Calculated properties

Compound & Symmetry & Functional & Remark & Heat of formation [eV/atom] & expt. \\
\hline
La3RuSn & P21/m & DFT (PBEsol) & - & -0.48 & - \\
ordered Hf2.5Zr0.5ZnO & Amm2 & HSE06 hybrid DFT & - & -1.16 & - \\
ScNiCu & I4mm & r2SCAN meta-GGA & - & -0.27 & - \\
AgBiSb2Te4 & I4/mmm & MACE-MPA-0 (machine-learned potential) & - & -0.09 & - \\
chalcopyrite ZnGeP2 & I-42d & DFT (PBEsol) & - & -0.21 & formation enthalpy = -96.7 kJ/mol \\
Ta3Ti2C5 & R-3m & r2SCAN+SOC & doubtful: it includes the strain energy of another functional's geometry & -0.88 & - \\
HfSi6C7 & Imm2 & mBEEF & doubtful: it includes the strain energy of another functional's geometry & -0.26 & - \\
Ga4Al2P4SbAs & Cmmm & TPSS & doubtful: it includes the strain energy of another functional's geometry & -0.03 & - \\
Pd2Ni2Zn3 & R-3m & HSE06 hybrid DFT & doubtful: it includes the strain energy of another functional's geometry & -0.36 & - \\
MoRu2Al & P4/mmm & r2SCAN meta-GGA & - & -0.40 & - \\
WSeS & Cm & rev-vdW-DF2 & - & -0.76 & - \\
Ca4GeTe3Se2 & P1 & revTPSS & doubtful: it includes the strain energy of another functional's geometry & -1.52 & - \\